Simulation summary

According to DD-PBE0 on r2SCAN+rVV10 geometries, Ba-alloyed SrTiO3 perovskite with 1 Ba on the Sr sublattice per 4 formula units ((001) film at +2% biaxial strain, space group Pmm2) (remark: not checked against measurements; functionals give different space groups; for one orientation of the dopants) has a computed band gap of 3.71 eV.

According to HSE06 on r2SCAN+rVV10 geometries, monoclinic (P21/c) HfO2 with Y on 6.25% of the cation sites, Ti on 3.12% of the cation sites and compensating vacancies on 1.56% of the O sites (stress-free, one quasi-random Hf29Y2TiO63 cell) (remark: not checked against measurements) has a computed band gap (counting any defect levels) of 4.29 eV.

At the HSE06 on r2SCAN+rVV10 geometries level, barium-doped TiO2 anatase (1 Ba in place of titanium and 1 vacant oxygen site in 8 formula units) (lowest-energy arrangement identified, zero stress, space group Cm (No. 8)) (remark: not checked against measurements; the anatase cell is probably only metastable; the anatase cell is partly reconstructed; functionals give different space groups) shows a computed band gap of 3.62 eV.

According to r²SCAN, cubic zinc-blende Ga0.75Sc0.25N with 8.33% of the cations substituted by In (zero stress, one Ga32Sc12In4N48 special quasirandom structure (SQS)) (remark: the same calculation in HSE06 missed its lab check) has a computed band gap (counting any defect levels) of 2.50 eV.

According to r²SCAN, the polar Pca2₁ phase of HfO2 with 3.12 cat.% Ca and compensating vacancies on 1.56% of O sites ((001)-oriented film at +1% biaxial strain, single Hf31CaO63 special quasirandom structure) (remark: not checked against measurements) has a computed band gap (counting any defect levels) of 4.11 eV.

According to LDA, polar orthorhombic (Pca21) HfO2 with La on 6.25% of the cation sites and compensating vacancies on 1.56% of the O sites ((001) film at +2% biaxial strain, one quasi-random Hf30La2O63 cell) (remark: not checked against measurements) has a computed band gap (counting any defect levels) of 3.44 eV.

At the HSE06 on r2SCAN+rVV10 geometries level, polar orthorhombic (Pca21) HfO2 with Y on 6.25% of the cation sites and Nb on 6.25% of the cation sites (stress-free, one quasi-random Hf28Y2Nb2O64 cell, uniform polarization reversal through the tetragonal structure) shows a computed band gap (at the transition state) of 4.83 eV.

According to HSE06 on r2SCAN+rVV10 geometries, the 180° domain wall on (110) in polar orthorhombic (Pca21) Hf0.5Zr0.5O2 (with the tetragonal pattern kept and the polar layers shifted by half a cell, cations ordered in planes that alternate along c) (remark: not checked against measurements) has a computed band gap (of a single domain, on the supercell's k-mesh) of 5.63 eV, a computed band gap (with the walls, on the supercell's k-mesh) of 5.62 eV, a valence band edge relative to a single domain's of 0.03 eV and a conduction band edge relative to a single domain's of 0.03 eV.

According to HSE06 on r2SCAN+rVV10 geometries, the polar Pca2₁ phase of ZrO2 with 6.25 cat.% Dy and compensating vacancies on 1.56% of O sites (fully relaxed, one Zr30Dy2O63 SQS, uniform switching through the tetragonal P4_2/nmc structure) (remark: 4f levels left out) has a computed band gap (at the transition state) of 5.13 eV.

At the GGA-PBEsol level, MgO:Be (rock salt, 1 Be_Mg in 16 f.u.) (pseudomorphic (111) layer, equibiaxial strain 0%, crystal symmetry R3m) (remark: not checked against measurements) shows a computed band gap of 4.53 eV.

According to HSE, polar orthorhombic (space group No. 29) Hf0.5Zr0.5O2 with Si on 3.12% of cation sites and uncompensated V_O on 1.56% of the O sublattice (zero stress, one Zr16Hf15SiO63 special quasirandom structure (SQS)) (remark: not checked against measurements) has a computed band gap (counting any defect levels) of 3.00 eV.

According to GGA-PBEsol, ZrO2:La (monoclinic P21/c, 6.25 cat.% La, compensating V_O at 1.56% of O sites, dopants sequentially filling adjacent cation planes ⊥ polar-phase c axis) (supercell of Zr30La2O63, σ_ij = 0 for all components) (remark: not checked against measurements) has a computed band gap (counting any defect levels) of 3.52 eV.